[r²SCAN] Re3HfS4Te4 (space group R3m): ΔEf = -0.59 eV/atom
[HSE06+D3(BJ)] SnO (space group Pmn21), -0.5% biaxial strain in the (100) plane: calculated lowest direct bandgap = 2.531 eV [lab value: unstrained SnO (P4/nmm): smallest direct gap 2.27 eV]
[GGA-PBEsol] Te1 V1 (space group No. 63), on the lattice of VSe: density of states within about 0.4 eV of the Fermi energy = 0.876 states/eV per atom, max. atomic spin moment ms = 1.403 μ_B
[rMS-RPBEl] Fe5 Ga1 Ge1 Mn1 (space group No. 38): net magnetization = 1.53 Bohr magnetons per atom